Relaxed structures from a DFT study of W on Si's site at the 30° Shockley partial in Si (Fd-3m)

They can include metastable forms and reference structures, such as a clean host or a free molecule. Learned potentials proposed many of the starting structures, and made any amorphous part.

The defect in the dipole's cell (Si575W), relaxed in r2SCAN:
576
Lattice="20.5541 -18.8822 0.9265 19.5229 18.8822 -0.7957 0 0 15.3992" pbc="T T T"
Si 11.99 9.04 -0.314
Si 25.382 6.674 -0.168
Si 25.364 9.016 -0.179
Si 14.227 9.828 -0.197
Si 27.593 9.751 -0.229
Si 14.252 12.201 -0.176
Si 16.539 3.535 -0.078
Si 23.211 3.537 -0.061
Si 16.492 5.893 -0.146
Si 23.17 5.886 -0.115
Si 18.718 6.672 -0.116
Si 18.702 9.029 -0.134
Si 20.928 9.807 -0.129
Si 20.939 12.164 -0.103
Si 23.161 12.944 -0.128
Si 16.498 12.964 -0.114
Si 23.196 15.3 -0.065
Si 21.005 2.743 -0.036
Si 16.557 15.323 -0.042
Si 18.803 16.111 -0.018
Si 12.376 -0.422 0.142
Si 18.914 -0.396 0.09
Si 14.546 0.385 0.071
Si 21.12 0.391 0.074
Si 12.42 -2.793 0.268
Si 25.76 -2.732 0.261
Si 28.09 -6.641 0.41
Si 10.291 -6.06 0.439
Si 10.284 -3.748 0.438
Si 30.324 -5.81 0.511
Si 30.322 -3.41 0.456
Si 8.062 -6.784 0.573
Si 5.883 -2.789 0.674
Si 32.584 -2.649 0.822
Si 5.956 -0.404 0.849
Si 3.794 0.405 0.938
Si 39.558 -0.403 1.062
Si 37.37 0.408 1.11
Si 32.831 -0.279 1.242
Si 4.071 2.762 1.159
Si 6.337 3.529 1.241
Si 33.294 3.635 1.317
Si 6.381 5.897 1.318
Si 31.092 3.07 1.51
Si 33.171 5.959 1.46
Si 8.628 6.655 1.519
Si 10.875 9.857 1.582
Si 9.187 -0.639 1.718
Si 10.947 2.69 1.682
Si 13.132 5.883 1.683
Si 26.51 5.911 1.742
Si 28.773 6.543 1.693
Si 28.722 8.924 1.67
Si 15.352 9.041 1.739
Si 13.168 3.517 1.765
Si 26.521 3.575 1.796
Si 19.834 5.883 1.817
Si 15.36 6.676 1.762
Si 22.052 6.664 1.808
Si 22.035 9.016 1.793
Si 17.585 9.816 1.787
Si 24.254 9.791 1.757
Si 24.256 12.139 1.778
Si 17.604 12.176 1.813
Si 19.836 12.956 1.83
Si 17.666 2.743 1.869
Si 24.332 2.75 1.86
Si 19.88 3.528 1.876
Si 19.888 15.313 1.899
Si 22.116 16.105 1.883
Si 15.59 -0.408 2.045
Si 22.28 -0.392 1.992
Si 28.847 -0.341 1.968
Si 11.244 0.361 2.037
Si 17.794 0.389 2.009
Si 24.487 0.408 1.95
Si 17.978 -16.106 2.081
Si 20.204 -15.314 2.07
Si 20.251 -12.956 2.142
Si 20.181 -3.529 2.118
Si 15.719 -2.764 2.13
Si 22.399 -2.742 2.126
Si 22.48 -12.172 2.163
Si 15.853 -12.144 2.187
Si 15.834 -9.804 2.222
Si 22.494 -9.811 2.195
Si 18.048 -9.018 2.188
Si 24.725 -9.029 2.246
Si 18.02 -6.669 2.179
Si 24.714 -6.664 2.226
Si 13.565 -5.929 2.242
Si 20.237 -5.882 2.172
Si 13.523 -3.572 2.193
Si 26.902 -3.501 2.231
Si 26.942 -5.869 2.309
Si 9.172 -2.901 2.328
Si 29.124 -2.68 2.322
Si 30.892 0.694 2.251
Si 29.202 -9.841 2.405
Si 11.388 -9.111 2.352
Si 11.374 -6.766 2.372
Si 31.448 -6.638 2.468
Si 6.951 -5.986 2.504
Si 6.967 -3.642 2.547
Si 33.689 -5.861 2.66
Si 33.724 -3.482 2.737
Si 7.26 0.357 2.697
Si 36.005 -2.754 2.813
Si 2.721 -0.408 2.856
Si 0.532 0.403 2.906
Si 36.285 -0.4 3.025
Si 34.129 0.441 3.104
Si 7.48 2.701 3.148
Si 34.204 2.808 3.291
W 29.662 2.723 3.36
Si 31.939 6.55 3.395
Si 9.748 3.433 3.537
Si 29.834 5.366 3.506
Si 9.753 5.828 3.478
Si 11.99 9.04 3.534
Si 11.986 6.656 3.58
Si 14.225 9.833 3.648
Si 27.599 9.753 3.583
Si 14.31 2.733 3.732
Si 16.487 5.888 3.704
Si 23.172 5.884 3.733
Si 18.713 6.669 3.733
Si 25.387 6.663 3.683
Si 18.701 9.027 3.714
Si 25.369 9.01 3.669
Si 20.927 9.808 3.719
Si 14.245 12.208 3.668
Si 20.944 12.165 3.743
Si 23.169 12.945 3.717
Si 16.492 12.967 3.738
Si 21.006 2.741 3.808
Si 16.532 3.528 3.772
Si 23.21 3.532 3.789
Si 16.544 15.327 3.812
Si 23.218 15.303 3.778
Si 18.787 16.112 3.836
Si 18.946 -0.402 3.925
Si 25.588 -0.301 3.922
Si 21.151 0.388 3.907
Si 27.799 0.534 3.895
Si 27.4 2.98 3.907
Si 21.285 -16.112 3.988
Si 16.897 -15.3 4.033
Si 23.527 -15.32 4.017
Si 19.045 -2.758 4.031
Si 12.223 -0.44 4.047
Si 14.433 0.381 3.951
Si 23.583 -12.959 4.092
Si 16.934 -12.945 4.1
Si 19.153 -12.161 4.077
Si 19.158 -9.804 4.11
Si 21.382 -9.017 4.117
Si 21.364 -6.656 4.105
Si 16.886 -5.916 4.104
Si 23.593 -5.865 4.136
Si 16.837 -3.558 4.054
Si 23.548 -3.498 4.075
Si 12.412 -2.788 4.122
Si 25.776 -2.676 4.12
Si 25.824 -12.183 4.16
Si 12.472 -9.963 4.231
Si 25.848 -9.813 4.184
Si 14.678 -9.093 4.157
Si 14.674 -6.729 4.151
Si 28.086 -9.028 4.302
Si 28.093 -6.645 4.257
Si 10.246 -5.942 4.288
Si 10.226 -3.578 4.298
Si 30.337 -3.428 4.306
Si 8.056 -6.773 4.405
Si 30.33 -5.82 4.357
Si 5.924 -2.808 4.512
Si 6.137 -0.442 4.635
Si 32.601 -2.654 4.657
Si 3.931 0.387 4.741
Si 30.833 0.732 4.718
Si 39.492 -0.402 4.948
Si 32.925 -0.283 4.977
Si 37.299 0.408 5.01
Si 4.091 2.753 4.997
Si 6.352 3.519 5.074
Si 6.39 5.889 5.159
Si 33.132 3.635 5.252
Si 33.15 5.961 5.301
Si 30.874 3.065 5.356
Si 28.758 6.514 5.384
Si 8.633 6.652 5.364
Si 10.875 9.854 5.432
Si 10.921 2.676 5.546
Si 13.123 5.873 5.536
Si 28.711 8.9 5.456
Si 13.154 3.502 5.619
Si 26.49 5.918 5.623
Si 15.354 6.67 5.611
Si 15.35 9.036 5.583
Si 22.033 9.016 5.64
Si 17.585 9.812 5.634
Si 24.252 9.789 5.603
Si 24.251 12.136 5.629
Si 17.67 2.744 5.715
Si 19.883 3.529 5.726
Si 19.834 5.884 5.665
Si 22.051 6.664 5.656
Si 17.608 12.172 5.657
Si 19.84 12.954 5.675
Si 19.895 15.312 5.739
Si 22.125 16.105 5.721
Si 15.625 -0.409 5.849
Si 28.996 -0.35 5.753
Si 17.819 0.39 5.83
Si 24.437 0.401 5.847
Si 24.2 2.74 5.784
Si 26.336 3.591 5.822
Si 17.964 -16.107 5.943
Si 20.193 -15.313 5.926
Si 22.242 -0.402 5.86
Si 20.245 -12.955 5.997
Si 22.474 -12.168 6.017
Si 15.836 -12.148 6.036
Si 22.493 -9.808 6.046
Si 18.041 -9.023 6.038
Si 18.014 -6.674 6.03
Si 20.23 -5.889 6.022
Si 13.528 -3.579 6.037
Si 20.17 -3.536 5.968
Si 15.722 -2.766 5.97
Si 22.385 -2.751 5.979
Si 11.089 0.341 5.986
Si 15.827 -9.807 6.071
Si 24.725 -9.025 6.096
Si 24.719 -6.659 6.075
Si 13.566 -5.937 6.078
Si 26.921 -3.492 6.077
Si 11.38 -9.129 6.15
Si 11.374 -6.782 6.16
Si 26.95 -5.863 6.151
Si 29.16 -2.685 6.17
Si 29.203 -9.845 6.253
Si 31.444 -6.643 6.321
Si 6.944 -5.988 6.347
Si 9.145 -2.89 6.301
Si 6.949 -3.647 6.421
Si 33.685 -5.867 6.51
Si 33.723 -3.491 6.586
Si 7.096 0.386 6.649
Si 35.992 -2.75 6.671
Si 2.781 -0.407 6.651
Si 0.589 0.401 6.712
Si 36.137 -0.386 6.913
Si 9.144 -0.636 6.957
Si 33.927 0.448 7.015
Si 7.454 2.719 7.017
Si 34.163 2.797 7.157
Si 9.746 5.832 7.331
Si 32.025 6.7 7.255
Si 9.734 3.441 7.392
Si 29.834 3.541 7.418
Si 29.818 5.893 7.38
Si 11.983 6.656 7.431
Si 11.991 9.038 7.383
Si 27.59 9.746 7.391
Si 25.369 6.684 7.547
Si 25.359 9.022 7.525
Si 14.228 9.826 7.495
Si 14.253 12.197 7.511
Si 14.323 2.734 7.578
Si 27.638 2.772 7.601
Si 16.539 3.536 7.622
Si 16.491 5.894 7.553
Si 23.158 5.888 7.589
Si 18.716 6.672 7.584
Si 18.701 9.029 7.564
Si 20.927 9.807 7.569
Si 20.938 12.164 7.594
Si 23.161 12.943 7.567
Si 16.499 12.962 7.582
Si 23.196 15.299 7.631
Si 27.826 0.43 7.666
Si 20.957 2.741 7.69
Si 23.142 3.538 7.695
Si 16.559 15.321 7.651
Si 18.803 16.11 7.678
Si 21.299 -16.113 7.828
Si 12.377 -0.423 7.838
Si 18.908 -0.4 7.787
Si 25.619 -0.39 7.75
Si 14.546 0.385 7.769
Si 21.112 0.388 7.77
Si 16.868 -15.312 7.885
Si 23.539 -15.323 7.855
Si 23.589 -12.962 7.935
Si 19.136 -12.171 7.929
Si 16.835 -3.543 7.905
Si 23.527 -3.531 7.92
Si 19.042 -2.753 7.882
Si 16.913 -12.957 7.95
Si 25.83 -12.19 8.004
Si 19.148 -9.815 7.959
Si 25.848 -9.819 8.03
Si 14.704 -9.043 8.007
Si 21.372 -9.03 7.967
Si 14.68 -6.694 8.004
Si 21.354 -6.672 7.953
Si 16.89 -5.897 7.954
Si 23.58 -5.889 7.983
Si 12.42 -2.794 7.961
Si 25.752 -2.739 7.963
Si 12.491 -9.838 8.083
Si 28.085 -9.032 8.15
Si 28.089 -6.649 8.107
Si 10.29 -6.064 8.121
Si 10.284 -3.752 8.127
Si 8.061 -6.789 8.231
Si 30.325 -5.832 8.213
Si 30.335 -3.444 8.163
Si 5.883 -2.789 8.366
Si 32.603 -2.706 8.527
Si 5.957 -0.405 8.544
Si 3.796 0.404 8.634
Si 39.55 -0.404 8.754
Si 37.357 0.403 8.8
Si 4.078 2.76 8.852
Si 6.342 3.527 8.938
Si 32.819 -0.366 8.959
Si 6.382 5.894 9.017
Si 33.115 3.615 9.116
Si 33.134 5.95 9.163
Si 8.629 6.652 9.218
Si 28.696 6.713 9.303
Si 28.687 9.045 9.327
Si 10.876 9.847 9.283
Si 9.188 -0.641 9.413
Si 10.947 2.689 9.38
Si 30.911 2.865 9.357
Si 13.131 5.884 9.383
Si 15.351 9.044 9.437
Si 13.168 3.518 9.465
Si 26.531 3.546 9.53
Si 19.831 5.886 9.521
Si 26.499 5.899 9.452
Si 15.36 6.678 9.462
Si 22.049 6.67 9.514
Si 22.033 9.021 9.494
Si 17.586 9.816 9.486
Si 24.251 9.801 9.458
Si 24.255 12.146 9.477
Si 17.605 12.176 9.511
Si 19.837 12.955 9.528
Si 17.651 2.746 9.58
Si 24.33 2.748 9.579
Si 19.859 3.531 9.6
Si 19.89 15.312 9.596
Si 22.118 16.103 9.58
Si 15.592 -0.403 9.744
Si 22.263 -0.398 9.689
Si 28.824 -0.373 9.661
Si 11.244 0.36 9.735
Si 17.795 0.393 9.71
Si 24.466 0.395 9.658
Si 17.976 -16.112 9.776
Si 20.202 -15.317 9.766
Si 20.248 -12.96 9.84
Si 20.173 -3.534 9.816
Si 15.721 -2.757 9.829
Si 22.39 -2.75 9.825
Si 15.825 -12.158 9.891
Si 22.477 -12.177 9.862
Si 15.823 -9.81 9.921
Si 22.49 -9.816 9.894
Si 18.039 -9.026 9.887
Si 24.722 -9.036 9.944
Si 18.015 -6.674 9.877
Si 24.708 -6.674 9.925
Si 13.569 -5.914 9.938
Si 20.231 -5.889 9.87
Si 13.524 -3.561 9.89
Si 26.899 -3.521 9.928
Si 11.388 -9.076 10.037
Si 26.939 -5.884 10.005
Si 9.174 -2.904 10.021
Si 29.123 -2.699 10.012
Si 30.892 0.607 9.958
Si 29.202 -9.845 10.104
Si 11.375 -6.739 10.064
Si 31.451 -6.653 10.17
Si 6.954 -5.992 10.182
Si 6.968 -3.647 10.235
Si 33.7 -5.895 10.36
Si 33.749 -3.532 10.432
Si 7.26 0.352 10.396
Si 36.017 -2.767 10.512
Si 2.723 -0.41 10.551
Si 0.534 0.4 10.598
Si 36.295 -0.413 10.722
Si 34.131 0.391 10.802
Si 7.48 2.698 10.848
Si 34.216 2.77 10.975
Si 32.031 6.717 11.108
Si 9.747 3.431 11.237
Si 29.792 3.718 11.224
Si 9.752 5.826 11.178
Si 29.792 6.023 11.233
Si 11.991 9.038 11.238
Si 11.985 6.654 11.282
Si 27.583 9.801 11.283
Si 14.303 2.736 11.436
Si 27.653 2.775 11.446
Si 16.485 5.892 11.406
Si 23.176 5.886 11.434
Si 18.712 6.673 11.436
Si 25.389 6.674 11.385
Si 18.701 9.03 11.416
Si 25.367 9.023 11.371
Si 14.227 9.827 11.354
Si 20.927 9.811 11.422
Si 14.25 12.199 11.378
Si 20.945 12.168 11.444
Si 23.171 12.949 11.418
Si 16.495 12.961 11.44
Si 21.016 2.745 11.518
Si 16.522 3.532 11.481
Si 23.226 3.532 11.502
Si 16.551 15.319 11.513
Si 23.219 15.305 11.479
Si 18.794 16.108 11.536
Si 18.95 -0.394 11.627
Si 25.523 -0.392 11.627
Si 21.153 0.393 11.612
Si 27.695 0.409 11.56
Si 21.301 -16.116 11.675
Si 16.901 -15.309 11.722
Si 23.538 -15.323 11.71
Si 19.053 -2.748 11.731
Si 12.223 -0.435 11.747
Si 14.434 0.384 11.652
Si 16.928 -12.954 11.795
Si 23.585 -12.962 11.789
Si 19.147 -12.169 11.774
Si 19.15 -9.812 11.808
Si 21.373 -9.03 11.815
Si 21.351 -6.673 11.804
Si 16.902 -5.893 11.803
Si 23.576 -5.893 11.834
Si 16.846 -3.54 11.753
Si 23.522 -3.536 11.772
Si 12.414 -2.782 11.822
Si 25.741 -2.739 11.814
Si 25.825 -12.185 11.859
Si 12.51 -9.836 11.935
Si 25.847 -9.816 11.883
Si 14.716 -9.032 11.857
Si 14.693 -6.683 11.851
Si 28.086 -9.033 12.001
Si 28.093 -6.651 11.956
Si 10.247 -5.928 11.988
Si 10.226 -3.568 11.997
Si 30.344 -3.44 11.997
Si 8.047 -6.738 12.105
Si 30.33 -5.829 12.055
Si 5.93 -2.82 12.212
Si 6.139 -0.451 12.334
Si 32.633 -2.725 12.35
Si 3.933 0.383 12.439
Si 30.942 0.604 12.408
Si 39.505 -0.407 12.645
Si 33 -0.397 12.702
Si 37.317 0.401 12.701
Si 4.092 2.75 12.696
Si 6.352 3.517 12.774
Si 33.155 3.624 12.91
Si 6.39 5.889 12.859
Si 30.959 2.861 13.017
Si 33.151 5.957 13.004
Si 8.633 6.652 13.065
Si 10.874 9.856 13.134
Si 10.916 2.675 13.248
Si 13.121 5.872 13.238
Si 28.701 6.718 13.196
Si 28.692 9.049 13.203
Si 13.148 3.502 13.323
Si 26.502 5.902 13.306
Si 15.353 6.67 13.315
Si 15.349 9.036 13.29
Si 22.036 9.018 13.342
Si 17.585 9.813 13.337
Si 24.254 9.795 13.306
Si 24.251 12.141 13.332
Si 28.993 -0.345 13.409
Si 17.672 2.748 13.416
Si 24.347 2.751 13.433
Si 19.887 3.531 13.427
Si 26.549 3.552 13.379
Si 19.838 5.886 13.365
Si 22.056 6.667 13.357
Si 17.609 12.172 13.361
Si 19.841 12.955 13.377
Si 19.897 15.312 13.443
Si 22.127 16.105 13.423
Si 17.823 0.395 13.532
Si 24.443 0.399 13.547
Si 18.005 -16.114 13.612
Si 20.22 -15.314 13.61
Si 15.628 -0.402 13.55
Si 22.246 -0.396 13.567
Si 20.251 -12.956 13.691
Si 15.839 -12.151 13.733
Si 22.478 -12.169 13.714
Si 22.493 -9.809 13.744
Si 18.044 -9.023 13.738
Si 18.016 -6.671 13.731
Si 20.232 -5.887 13.723
Si 13.533 -3.563 13.74
Si 20.174 -3.533 13.669
Si 15.729 -2.757 13.671
Si 22.39 -2.749 13.678
Si 11.087 0.34 13.688
Si 15.829 -9.805 13.771
Si 24.726 -9.027 13.796
Si 24.717 -6.663 13.774
Si 13.577 -5.915 13.782
Si 26.916 -3.501 13.771
Si 29.15 -2.676 13.844
Si 11.392 -9.078 13.869
Si 11.381 -6.742 13.869
Si 26.95 -5.869 13.851
Si 29.202 -9.844 13.954
Si 31.444 -6.639 14.024
Si 9.146 -2.891 14.006
Si 6.948 -5.994 14.069
Si 6.95 -3.651 14.132
Si 33.687 -5.874 14.224
Si 33.726 -3.5 14.306
Si 7.094 0.383 14.35
Si 35.999 -2.757 14.371
Si 2.784 -0.407 14.353
Si 0.592 0.401 14.414
Si 36.179 -0.396 14.618
Si 9.142 -0.637 14.662
Si 33.984 0.443 14.693
Si 7.449 2.717 14.719
Si 34.264 2.789 14.764
Si 29.885 3.55 14.991
Si 9.745 5.833 15.033
Si 32.043 6.706 14.956
Si 9.729 3.441 15.095
Si 29.839 5.901 15.069
Si 11.981 6.657 15.132
Si 14.322 2.734 15.278
Si 27.695 2.78 15.294
Si 25.643 -0.382 15.443
Si 27.858 0.437 15.354
Si 21.301 -16.113 15.529
Si 16.94 -15.306 15.548
Si 23.541 -15.324 15.556
Si 16.932 -12.951 15.642
Si 23.59 -12.962 15.634
Si 19.15 -12.165 15.624
Si 16.84 -3.539 15.606
Si 23.534 -3.525 15.62
Si 19.048 -2.749 15.583
Si 25.831 -12.188 15.704
Si 19.155 -9.809 15.658
Si 25.85 -9.815 15.731
Si 14.712 -9.039 15.708
Si 21.378 -9.024 15.667
Si 14.684 -6.69 15.705
Si 21.359 -6.667 15.654
Si 16.894 -5.893 15.656
Si 23.585 -5.883 15.683
Si 12.499 -9.832 15.788
Si 28.086 -9.026 15.851
